First-principles data

Calculations on the tin zinc selenide SnZnSe2 in No. 166 with PET-MAD-S 1.6 (machine-learned potential) yield a shear modulus (Hill average) of 22.88 GPa, a Young's modulus (Hill average) of 61.23 GPa, an elastic constant C11 of 91.82 GPa, an elastic constant C12 of 52.15 GPa, an elastic constant C13 of 44.95 GPa and an elastic constant C33 of 100.6 GPa.
Calculations on ordered Hf0.75Zr0.25O2 in No. 111 with PBEsol yield a lattice constant a of 5.035 Å, a lattice constant c of 5.156 Å, a density of 9.587 g/cm³, a mean distance to the nearest neighbour of 2.050 Å, a shortest distance from Hf to its first shell of neighbours of 2.039 Å and a longest distance from Hf to its first shell of neighbours of 2.054 Å.
Calculations on GeRuSe4 in No. 65 (at p = 0.5 GPa) with PBE yield a longest distance from Ru to its first shell of neighbours of 2.502 Å and a change in volume of -0.770 %.
Calculations on ordered WS1.25Se0.75 in No. 6 (ordering with Pm symmetry, 35% of pairs unlike) with HSE06 yield a calculated smallest direct gap of 1.663 eV.